Calculated properties

Task: estimate the r2SCAN-D4 on a saddle from the learned potential OrbMol-v2 result for the oxo-transfer reaction NiCl2 + N2O → NiOCl2 + N2 in the gas phase (remark: not checked against measurements; DFT didn't confirm this saddle; a far lower saddle may exist).
Answer: triplet-path TS energy relative to the isolated reactants (electronic, no ZPE) 142.2 kJ/mol